zincblende HgSe; HSE06; calculated energy band gap 0.00 eV [observed: band gap 0.0 eV (zero-gap material)]
SrS2 (I4/mcm); r²SCAN+rVV10; V/N 23.7 Å³ per atom
K2Mn(SO4)2·2H2O (No. 2); r²SCAN+U; D_calc 2.66 g/cc; E_hull (compound itself excluded from the hull) -3 meV per atom
ScCuSi (No. 189); PBE; net magnetization 0.00 Bohr magnetons per atom
LaCo3Cu2 (No. 191); r²SCAN; net magnetization 0.00 Bohr magnetons per atom
NiAs-type BaO (P63/mmc); r²SCAN; bulk modulus K 75 GPa [observed: BaO (Fm-3m): bulk modulus 70.7 GPa (298 K, adiabatic)]
Ca4Pd3Si13 (P4mm); r²SCAN; D_calc 3.95 g/cc; crystal binding energy relative to isolated atoms 4.47 eV per atom; DOS at the Fermi level 0.23 per eV per atom
CaMnAs (No. 129); PBE; D_calc 4.74 g/cc; E_hull (compound itself excluded from the hull) 131 meV per atom; crystal binding energy relative to isolated atoms 3.53 eV per atom; DOS at the Fermi level 0.43 per eV per atom
WMnB (No. 83); r²SCAN; net magnetization 0.00 Bohr magnetons per atom
SrAgPb (P-6m2); r²SCAN; shear modulus G 25 GPa; elastic modulus 62 GPa
CrCl (No. 129); r²SCAN+U; D_calc 3.37 g/cc; E_hull (compound itself excluded from the hull) 464 meV per atom
KRe3O2N4 (No. 38), pair: N O; PET-MAD, in a cluster expansion on structures that the potential relaxed and DFT didn't; order–disorder T_c (MLIP cluster expansion) 603 K; complete disordering temperature (MLIP-based cluster expansion) 629 K; antisite fraction at 1000 K from an MLIP-based cluster expansion 66.7 %; chemical ordering energy from a cluster expansion fitted to a machine-learning potential 34 meV per atom
KPb2 (P63/mmc); PBE; net magnetization 0.00 Bohr magnetons per atom
LuPt2Cd (No. 225); r²SCAN; D_calc 15.28 g/cc; crystal binding energy relative to isolated atoms 5.11 eV per atom; DOS at the Fermi level 0.42 per eV per atom
Ti3Fe10Si7 (I4/mmm); r²SCAN; V/N 10.8 Å³ per atom
C14 Laves phase GdOs2; r²SCAN; net magnetization 2.22 Bohr magnetons per atom [observed: saturation moment per atom 2.23 μB (MgZn2 type, 0 K)]